Sc4FePd (P4/mmm), on the lattice of Sc4FeCo
functional: WC
N(E) within ~0.2 eV of EF: 0.871 states/eV per atom

RbB3S5 (P1)
functional: DFT-PBEsol
calculated direct gap Eg,dir: 2.468 eV